Computed values

## NbP (I41md)
PET-OMAD-S+D3(BJ) (machine-learned potential) results
frequency of the lowest Γ-point optical mode (negative values denote imaginary frequencies): 179.0 1/cm

## alpha-quartz SiO2
DFT-PBEsol results
frequency of the lowest Γ-point optical mode (negative values denote imaginary frequencies): 121.6 1/cm
⟨ε_∞⟩: 2.481
direction-averaged n(0): 1.575
optical anisotropy Δn (n_e − n_o): 0.009
experiment: electronic permittivity = 2.4 (α-quartz), refractive index = 1.544 (quartz, at 589 nm, birefringent), size of the birefringence = 0.009 (quartz (amethyst), single crystal)